Simulation summary

LaFe3(BO3)4 [R32], at 600 K by r2SCAN+U -> lattice thermal conductivity κ_L 2.3 W/(m K), isotopically pure lattice thermal conductivity 2.3 W/(m K), κ_ph with boundary scattering for 100 nm grains 2.2 W/(m K), lattice thermal diffusivity α_L 0.67 mm²/s, volumetric heat capacity at constant volume 3.42 MJ/(m³ K), heat-capacity-weighted relative anharmonic linewidth (% of phonon frequency) 4.6